DFT results

We ran rMS-RPBEl on K2ZrTaN6 (I4/mmm) and found that its electronic density of states near the Fermi level (within about 0.4 eV) is 1.001 states/eV per atom.
When Ta3Zr2Fe2 (C2/m) ((001) biaxial strain, ε = -1.2%) is calculated with PBEsol, the electronic density of states near the Fermi level (within about 0.2 eV) is 0.846 states/eV per atom, the elastic strain energy is 2.940 meV/atom and the half-trace of the in-plane stress tensor (compression negative) is -2.480 GPa.
We ran AM05 on BaCa3O4 (Cmmm) and found that its calculated minimum direct band gap is 2.833 eV.
We ran r2SCAN on Cd4HgSe2Te3 (R3m) and found that its hole effective mass (harmonic mean over directions) is 0.135 mₑ.
We ran MACE-MPA-0 (machine-learned potential) on Nb5Ga2C3 (R-3m) and found that its enthalpy of formation is -0.6 eV atom⁻¹.
When Ta3WTi2C6 (P-3m1) (+1% uniaxial strain parallel to [11-20]) is calculated with PBEsol, the electronic density of states near the Fermi level (within about 0.4 eV) is 0.327 states/eV per atom, the elastic strain energy is 1.653 meV/atom and the uniaxial stress σ (positive in tension) is 4.853 GPa.
When VFe5Al4 (P4/mmm) is calculated with PBEsol+DMFT, the maximum dynamically screened moment of a d shell in the paramagnetic state is 0.585 μB, the maximum instantaneous local moment of a d shell is 1.790 μB and the mass enhancement m*/m is 1.661.
When Hf3CoNi2Si3 (P3m1) is calculated with RPA@r²SCAN, the enthalpy of formation is -0.2 eV atom⁻¹.